Q: What does rev-vdW-DF2//r²SCAN+rVV10 give for the reaction N-H* + SiH2Cl2 → N-SiH2Cl* + HCl (first ligand exchange) on β-Si3N4 (0001) surface with NH2 and NH densities of 6.0 and 6.0 nm⁻², respectively (1.50 nm² cell) (remark: r2SCAN+rVV10 missed its lab check on barriers; the saddle may be that of another motion)?
A: The activation barrier (from the adsorbed state) is 0.32 eV, the transition-state energy (relative to the separated reactants) is -0.14 eV, the reverse barrier (from the adsorbed products) is 0.38 eV and the overall barrier (largest rise from any state to a later one, desorption included) is 0.59 eV.

Q: What does PBE0-D3(BJ) on r²SCAN+rVV10 geometries give for the reaction Al-N + NH3 → Al-NH2 + H-N of one molecule with one Al-N bond in amorphous AlN (at one 1.84 Å bond picked as typical, with the attacked Al bonded to 4 N, and the leaving N to 4 Al at angles of 85°, 126° and 129° to the bond) (remark: barely checked against measurements; a learned potential made the glass; other bonds change too; probably about 0.2 eV too low, to judge by coupled cluster on molecules; the search is unsure in glasses with a metal; the attacked bond doesn't fully break)?
A: The activation barrier (from the molecule's lowest state beside the bond) is 0.79 eV.

Q: What does r²SCAN+rVV10 give for the etch step (*O)SiF3 + CF2(g) → SiF3-CF2-*O (CF2 inserting into the Si-O back bond; once the site has reacted with 2 HF) on amorphous SiO2 surface with 4.1 OH nm⁻² (at a site where one Si atom starts bonded to F at 1.56, F at 1.57, F at 1.57, O at 1.60 Å, 1.45 nm² cell) (remark: this method missed its lab check on barriers; one patch of a glass that a learned potential made; one site of one small amorphous model; the surface is metastable, as it has a lower form)?
A: The activation barrier (from the adsorbed state) is 0.65 eV, the transition-state energy (relative to the separated reactants) is 0.21 eV and the reverse barrier is 1.11 eV.

Task: estimate the RPBE//r²SCAN+rVV10 result for the reaction CH3* + H* → CH4(g) (recombinative desorption) at an adatom and the nearest rest atom (N-CH3 and Ga-H) on N-adatom-decorated GaN(0001)-(2×2) covered with H apart from the reacting site (1.05 nm² cell) (remark: r2SCAN+rVV10 missed its lab check on barriers; a spin crossing wasn't calculated; its electronic state is in doubt).
Answer: activation barrier 3.70 eV and reverse barrier (from the adsorbed products) 2.21 eV

Task: estimate the HSE06-D3(BJ)//r²SCAN+rVV10 result for the reaction O-H* + InEt3 → O-InEt2* + C2H6 (first ligand exchange) on hydroxylated wurtzite ZnO(0001), with 5.6 bridging OH per nm² (1.08 nm² cell) (remark: r2SCAN+rVV10 missed its lab check on barriers; the polar slab has an unscreened field).
Answer: activation barrier (from an intermediate) 0.90 eV, transition-state energy (relative to the separated reactants) -1.33 eV and reverse barrier (from the adsorbed products) 1.22 eV

Q: What does optB88-vdW//r²SCAN+rVV10 give for the reaction BuSH → SBu* + H* (by S-H scission, opening one of the surface's Si-Si bonds; BuSH = butanethiol) on Si(100)-(2×1), with one H on each dimer atom (1.18 nm² cell) (remark: r2SCAN+rVV10 missed its lab check on barriers)?
A: The activation barrier (from the adsorbed state) is 1.34 eV and the transition-state energy (relative to the separated reactants) is 0.83 eV.

Q: What does rev-vdW-DF2//r²SCAN+rVV10 give for the ligand transfer F* + SiHCl(CH3)2 → Cl* + SiHF(CH3)2, which hands Cl to the added Al atom (originally bonded to 5 F) on α-AlF3(01-12) with one added AlF3 unit (1.92 nm² cell) (remark: r2SCAN+rVV10 missed its lab check on barriers)?
A: The activation barrier (from the adsorbed state) is 1.23 eV, the transition-state energy (relative to the separated reactants) is 0.28 eV and the reverse barrier (from the adsorbed products) is 0.32 eV.

Q: What does RPBE//r²SCAN+rVV10 give for the etch step *In + *OH + HF(g) + H2O(g) → *In-F + H2O(g) + H2O(g) (HF turning OH into H2O, with H2O as the proton's relay, with its F going to In) on amorphous InGaZnO4 with 6.9 OH per nm² (1.16 nm² cell) (remark: not checked against measurements; a barrierless path may exist; a higher saddle may lie on the way; one patch of a glass that a learned potential made; the saddle covers only a later part of the step; the surface is metastable, as it has a lower form)?
A: The activation barrier (from the adsorbed state) is 0.21 eV, the transition-state energy (relative to the separated reactants) is -0.93 eV and the overall barrier (largest rise from any state to a later one, desorption included) is 0.52 eV.

Q: What does HSE06-D3(BJ)//r²SCAN+rVV10 give for the reaction O-H* + Ir(acac)3 → O-Ir(acac)2* + Hacac (first ligand exchange) on hydroxylated m-HfO2(-111) with 2.3 terminal and 2.3 bridging OH groups per nm² (1.31 nm² cell) (remark: r2SCAN+rVV10 missed its lab check on barriers; crowded by its periodic images)?
A: The activation barrier (from the adsorbed state) is 1.71 eV and the reverse barrier (from the adsorbed state) is 2.62 eV.

Task: estimate the r²SCAN+rVV10 result for the reaction BuPO3H2 → O2P(OH)Bu* + H* (by O-H scission; BuPO3H2 = butylphosphonic acid) on bare Cu(111) (1.48 nm² cell) (remark: this method missed its lab check on barriers).
Answer: activation barrier (from the adsorbed state) 0.63 eV and transition-state energy (relative to the separated reactants) -0.72 eV

Task: estimate the HSE06-D3(BJ)//r²SCAN+rVV10 with a CCSD(T) cluster correction result for the reaction H* + H* → H2(g) (recombinative desorption) at the two atoms of one dimer (Si-H and Si-H) on H/Si(001)-(2×1) with one subsurface C atom under the active site (2.36 nm² cell) (remark: r2SCAN+rVV10 missed its lab check on barriers).
Answer: activation barrier 2.86 eV and reverse barrier (from the adsorbed products) 0.66 eV

Q: What does HSE06-D3(BJ)//r²SCAN+rVV10 give for the etch step (*Ge)2(*GeH)GeH + MeOH(g) → (*Ge)2(*GeH)Ge(OCH3) + H2(g) (MeOH replacing H) on (2×1) Ge(100) with one hydrogen atom chemisorbed on each atom of the surface dimers (1.28 nm² cell) (remark: r2SCAN+rVV10 missed its lab check on barriers)?
A: The activation barrier (from the adsorbed state) is 1.77 eV, the transition-state energy (relative to the separated reactants) is 1.47 eV, the reverse barrier (from the adsorbed products) is 1.63 eV and the overall barrier (largest rise from any state to a later one, desorption included) is 1.77 eV.

Task: estimate the r²SCAN+rVV10 result for the etch step (*GeH)(*Si)2SiF + HF(g) → (*Si)2SiF2 + *GeH2 (HF breaking the Si-Ge dimer bond) on dimerized Si0.5Ge0.5(100)-(2×1) with all dimer atoms singly capped by hydrogen (at the Si that starts bonded to F at 1.62, Si at 2.35, Si at 2.36 and Ge at 2.46 Å, whose 2.46 Å bond breaks, 1.22 nm² cell) (remark: this method missed its lab check on barriers; one random arrangement of the alloy).
Answer: activation barrier (from the adsorbed state) 1.37 eV, transition-state energy (relative to the separated reactants) 0.97 eV and reverse barrier 2.48 eV

Task: estimate the r²SCAN+rVV10 result for the reaction Si-O + H2O → Si-OH + H-O of one molecule with one Si-O bond in ZrSiO4 in non-crystalline form (at one 1.58 Å bond picked as typical, with the attacked Si bonded to 4 O, and the leaving O to 1 Si and 1 Zr at an angle of 140° to the bond) (remark: barely checked against measurements; a learned potential made the glass; other bonds change too; probably about 0.2 eV too low, to judge by coupled cluster on molecules; the search is unsure in glasses with a metal; includes the molecule's move from another atom, where it may react more easily; the attacked bond doesn't fully break).
Answer: activation barrier (from the molecule's lowest state beside the bond) 2.10 eV

Task: estimate the RPBE//r²SCAN+rVV10 result for the etch step *AlF2 + *O + HF(g) + H2O(g) → *AlF2-F + *O-H + H2O(g) (HF splitting its H-F bond over AlF2 and O, with H2O as the proton's relay) on a-Al2O3 with a surface fluorine concentration of 7.2 at./nm² (at a site with one Al that starts bonded to F at 1.65, F at 1.72, O at 1.79 and O at 1.82 Å, 1.11 nm² cell) (remark: not checked against measurements; a higher saddle may lie on the way; one patch of a glass that a learned potential made; one site of one small amorphous model; other bonds change too; the barrier may be largely the molecule's release from another site; the saddle covers only a later part of the step; the surface is metastable, as it has a lower form).
Answer: activation barrier (from the adsorbed state) 0.88 eV and transition-state energy (relative to the separated reactants) -0.64 eV

Task: estimate the rev-vdW-DF2//r²SCAN+rVV10 result for the reaction PH3(g) + CH3* → PH2* + CH4(g) (exchange with a surface group; the molecule's H atom bonds to the surface group's C atom, and the rest of the molecule stays on the surface) at a surface Ga atom on otherwise clean GaAs(110) surface (a neighbouring As bears H, 1.35 nm² cell) (remark: not checked against measurements).
Answer: activation barrier (from the adsorbed state) 1.15 eV, transition-state energy (relative to the separated reactants) 0.43 eV and reverse barrier (from the adsorbed products) 1.31 eV

Q: What does optB88-vdW//r²SCAN+rVV10 give for the reaction O-H* + Mo(NtBu)2(NMe2)2 → O-Mo(NtBu)2(NMe2)* + HNMe2 (Mo(NtBu)2(NMe2)2 = bis(tert-butylimido)bis(dimethylamido)molybdenum) on hydroxylated m-ZrO2(-111) with 4.5 bridging OH/nm² (1.33 nm² cell) (remark: r2SCAN+rVV10 missed its lab check on barriers; a lower path may exist; includes a rearrangement of the surface)?
A: The activation barrier (from the adsorbed state) is 0.56 eV.

Q: What does RPBE//r²SCAN+rVV10 give for the etch step *PtCl + *Cl → PtCl2(g) (the Pt is an adatom, and takes Cl from the terrace) on Pt(111) with 0.9 Cl per nm² on its terrace (1.07 nm² cell) (remark: not checked against measurements; its electronic state is in doubt; the saddle may be that of another motion)?
A: The activation barrier is 0.05 eV and the reverse barrier (from the adsorbed products) is 0.05 eV.

Task: estimate the rev-vdW-DF2//r²SCAN+rVV10 result for the etch step NF3(g) → 2 F (each on 2 Rh) + F (on 3 Rh) + N (on 3 Rh) (NF3 breaking its N-F bond) on bare Rh(111) surface (0.99 nm² cell) (remark: not checked against measurements; its electronic state is in doubt; r2SCAN+rVV10's magnetism here may be an artefact).
Answer: activation barrier (from the adsorbed state) 0.01 eV, transition-state energy (relative to the separated reactants) -0.40 eV, reverse barrier 5.72 eV and overall barrier (largest rise from any state to a later one) 0.01 eV

Task: estimate the r²SCAN+rVV10 result for the reaction Mg(C5H5)2(g) → MgC5H5* + C5H5* (dissociative adsorption; MgC5H5 goes to the Ga atom and C5H5 to the P atom) at two top atoms that surface each other across a trough (bare Ga and bare P) on clean (110) face of GaP (1.25 nm² cell) (remark: this method missed its lab check on barriers; the saddle covers only part of the step).
Answer: activation barrier (from the adsorbed state) 1.01 eV, transition-state energy (relative to the separated reactants) -0.05 eV, reverse barrier (from the adsorbed state) 0.26 eV and overall barrier (largest rise from any state to a later one) 1.01 eV

Q: What does r²SCAN+rVV10 give for the reaction BuSH → C4H9S* + H* (by C-H scission; BuSH = butanethiol) on bare Ir(111) surface (1.02 nm² cell) (remark: this method missed its lab check on barriers)?
A: The activation barrier (from the adsorbed state) is 0.74 eV and the transition-state energy (relative to the separated reactants) is -1.21 eV.

Q: What does HSE06-D3(BJ)//r²SCAN+rVV10 give for the reaction O-H* + SnBr4 → O-SnBr3* + HBr (first ligand exchange) on hydroxylated β-Ga2O3(010) with a terminal-OH coverage of 5.8 per nm² and a bridging-OH coverage of 5.8 per nm² (1.37 nm² cell) (remark: r2SCAN+rVV10 missed its lab check on barriers; a higher saddle may lie on the way; a lower path may exist)?
A: The activation barrier (from the adsorbed state) is 1.60 eV, the transition-state energy (relative to the separated reactants) is -0.18 eV, the reverse barrier (from an intermediate) is 1.40 eV and the overall barrier (largest rise from any state to a later one, desorption included) is 1.74 eV.

Q: What does r²SCAN+rVV10 give for the reaction Ru(C6H6)(chd) → C12H13Ru* + H* (by C-H scission; Ru(C6H6)(chd) = (benzene)(1,3-cyclohexadiene)ruthenium) on bare Ru(0001) surface (1.01 nm² cell) (remark: this method missed its lab check on barriers; crowded by its periodic images; the adsorbed molecule has a nearly broken bond)?
A: The activation barrier (from the adsorbed state) is 0.90 eV.

Q: What does RPBE//r²SCAN+rVV10 give for the reaction Hf(NMe2)4 → Hf(NMe2)3* + NMe2* (Hf(NMe2)4 = tetrakis(dimethylamido)hafnium) on clean NiAl(110) (0.92 nm² cell) (remark: r2SCAN+rVV10 missed its lab check on barriers; crowded by its periodic images; the saddle may be that of another motion)?
A: The activation barrier (from the adsorbed state) is 0.79 eV and the transition-state energy (relative to the separated reactants) is 1.30 eV.

Q: What does optB88-vdW//r²SCAN+rVV10 give for the reaction OH* + aniline → NHPh* + H2O on wurtzite CoO(0001) with 5.7 bridging OH per nm² (a model of cobalt's native oxide) (1.40 nm² cell) (remark: r2SCAN+rVV10 missed its lab check on barriers; includes a rearrangement of the surface; this method nearly closes the oxide's gap)?
A: The activation barrier (from the adsorbed state) is 0.74 eV.

Task: estimate the rev-vdW-DF2//r²SCAN+rVV10 result for the etch step *AlI + *I → AlI2(g) (the Al is an adatom, and takes I from the terrace) on Al(111) with its terrace covered by 0.9 I per nm² (1.10 nm² cell) (remark: not checked against measurements; the saddle may be that of another motion).
Answer: activation barrier 0.01 eV and reverse barrier (from the adsorbed products) 0.28 eV

Task: estimate the r²SCAN+rVV10 result for the reaction [C4H9O3P]H* + MoCl5 → [C4H9O3P]MoCl4* + HCl at a full inhibitor layer of butylphosphonic acid (bound by BuPO3H2 + OH* → PC4H10O3* + H2O; 5.6 per nm²), less one molecule per cell, on Cu2O(100) with 5.6 bridging OH per nm² (a model of copper's native oxide) (1.43 nm² cell) (remark: not checked against measurements; from a constrained structure, not a true saddle; its electronic state is in doubt; the adsorbed precursor is ionized, so this holds only at about one per cell; the reference layer relaxed to a lower form; the true top may be higher).
Answer: activation barrier (from the adsorbed state) 1.90 eV

Q: What does rev-vdW-DF2//r²SCAN+rVV10 give for the reaction Ru(dmpd)2 → C14H21Ru* + H* (by C-H scission, on the surface's metal atoms; Ru(dmpd)2 = bis(2,4-dimethylpentadienyl)ruthenium) on bare cubic TaN(100), distorted (1.54 nm² cell) (remark: r2SCAN+rVV10 missed its lab check on barriers; includes a rearrangement of the surface; its electronic state is in doubt; other bonds change too; the adsorbed molecule has a nearly broken bond; the ideal slab's distortion is peculiar to this cell)?
A: The activation barrier (from the adsorbed state) is 0.27 eV.

Task: estimate the r²SCAN on r²SCAN+rVV10 geometries result for the reaction Si-O + H2S → Si-SH + H-O of one molecule with one Si-O bond in Si27C18O45H54 model of organosilicate glass (SiCOH) with a methyl-to-silicon ratio of 2:3 (at one 1.64 Å bond picked for a low product, with the attacked Si bonded to 3 O and 1 C, and the leaving O to 2 Si at an angle of 134° to the bond) (remark: barely checked against measurements; the glass is a bond-switching model; probably about 0.2 eV too low, to judge by coupled cluster on molecules).
Answer: activation barrier (from the molecule's lowest state beside the bond) 2.05 eV

Task: estimate the HSE06-D3(BJ)//r²SCAN+rVV10 result for the reaction MoOCl4 → MoOCl3* + Cl* on OH-terminated a-MoO3 (4.1 OH/nm²) as a model for molybdenum native oxide (1.46 nm² cell) (remark: r2SCAN+rVV10 missed its lab check on barriers; from a constrained structure, not a true saddle; one patch of a glass that a learned potential made).
Answer: activation barrier (from the adsorbed state) 0.79 eV and transition-state energy (relative to the separated reactants) -0.19 eV

Task: estimate the r²SCAN+rVV10 result for the reaction OH* + Hacac → acac* + H2O (Hacac = acetylacetone (enol)) on disordered RuO2 layer on Ru(0001), with 3.8 OH per nm² (a model of ruthenium's native oxide) (1.57 nm² cell) (remark: this method missed its lab check on barriers; an unconfirmed saddle; one patch of a glass that a learned potential made).
Answer: activation barrier (from the adsorbed state) 0.81 eV and transition-state energy (relative to the separated reactants) -0.61 eV

Task: estimate the r²SCAN+rVV10 result for the reaction O-H* + MoCl5 → O-MoCl4* + HCl at a full inhibitor layer of trimethoxy(propyl)silane (bound by Si(nPr)(OMe)3 + H* → SiC5H13O2* + CH4O; 1.8 per nm²), less one molecule per cell, on TiN(111) + 1 ML O (next-layer N sites) + 1/3 ML H (on O) (1.62 nm² cell) (remark: not checked against measurements; the adsorbed precursor is ionized, so this holds only at about one per cell).
Answer: activation barrier (from the adsorbed state) 0.62 eV